| Crystal | Space group | Case | Functional | Result |
|---|---|---|---|---|
| Ge5Si(100) surface | P21 | 11.8 Å thick hydrogen-passivated film | HSE | valence band maximum below the vacuum level 5.16 eV |
| FeCoNiB3 | Cm | neutral B vacancy (site 4 of 6), 36-atom cell | N12 | electronic density of states near the Fermi level (within about 0.4 eV) 0.521 states/eV per atom; spin polarization near the Fermi level -10.14 %; maximum local spin moment 0.853 μB |